CaAu2GeS2Se2 in #5; rev-vdW-DF2; mean atomic volume 24.7 Å³/atom
ordered Si0.5Ge0.5 in #115, +0.5% (100) biaxial strain; HSE06; mean atomic volume 21.5 Å³/atom
Sc2VAsO8 in #82, +2% strain applied along the [001] axis; HSE06; mean atomic volume 10.5 Å³/atom
C4H12I2CuN20 in #104; HSE06+D3(BJ); mean atomic volume 12.2 Å³/atom
Ti8Re in #139; r2SCAN; mean atomic volume 16.8 Å³/atom
Li2SiTe3 in #44; LDA; mean atomic volume 27.6 Å³/atom
Y4Hf2As5P in #8, -1.2% strain applied along the [010] axis; MACE-MPA-0 (machine-learned potential); mean atomic volume 22.3 Å³/atom
RhCd3Cu4 in #139; r2SCAN; mean atomic volume 14.9 Å³/atom
TaCo2B4 in #71; HSE12; mean atomic volume 8.2 Å³/atom
NbCo2Fe in #123; r2SCAN (remark: not the ground state; doubtful: it relaxed to a cell whose proportions differ from the given one's by over 8%); mean atomic volume 13.0 Å³/atom
carbon bisulfide in #62, external pressure of 2 GPa; MACE-MPA-0+D3(BJ) (machine-learned potential) (remark: doubtful: it relaxed to a cell whose proportions differ from the given one's by over 8%); mean atomic volume 22.2 Å³/atom
V2Se3 in #12, +0.8% strain applied along the [010] axis; r²SCAN+D3(BJ); mean atomic volume 19.5 Å³/atom
TiSiSe in #129; PET-OMAD-S (machine-learned potential); mean atomic volume 15.7 Å³/atom
HfTiIr4Zn2 in #119, -1.6% (001) biaxial strain; PET-OMat-S (machine-learned potential); mean atomic volume 15.1 Å³/atom
LuScB2O6 in R-3; HSE06; mean atomic volume 10.7 Å³/atom
Li7Mn5O12 in #10, -1% (100) biaxial strain; PBEsol; mean atomic volume 8.0 Å³/atom